Calculated properties

We ran PBEsol on Re substituting for Ta in TaMoN [P4/nmm] (1 in 8) and found that its substitution energy E_sub is 3.30 eV.